| compound | system | functional | S-N bond distance at the defect in the 72-site cell with one k-point [angstrom] |
|---|---|---|---|
| AlN | S on the N site adjacent to interstitial N, charge state 0, Cs symmetry | RPBE at r2SCAN's lattice | 1.698 |